Calculated properties

Task: estimate the DFT (r2SCAN) result for SrZn(SCN)4 (C2) (remark: without LO-TO splitting).
Answer: highest Γ-point phonon frequency 2209 cm-1

Task: estimate the HSE06+D3 result for Li2ThAs2 (P-3m1).
Answer: V/N 20.8 Å³/atom

Q: What does DFT (r2SCAN) give for Y4Pt3 (P4/mmm)?
A: The net spin moment is 0.00 μB per atom.

Q: What does DFT (r2SCAN) give for Sc2Hf3Ti7N12 (P4/mmm)?
A: The net spin moment is 0.00 μB per atom.

Task: estimate the HSE06+D3 result for NH4GaH3Br (P6_3mc).
Answer: net spin moment 0.00 μB per atom

Q: What does DFT (r2SCAN) give for MgHfF6 (R-3) (remark: without LO-TO splitting)?
A: The highest Γ-point phonon frequency is 660 cm-1.

Task: estimate the DFT (r2SCAN) result for tetrataenite (FeNi).
Answer: ΔH_f -0.10 eV per atom

Task: estimate the r2SCAN+D4 result for Si2CN2H2 (Cmc21).
Answer: principal component of the electric field gradient at the nitrogen nucleus -4.36 10²¹ V/m², EFG asymmetry parameter η at N 0.06 and highest ¹⁴N NQR frequency 1.649 MHz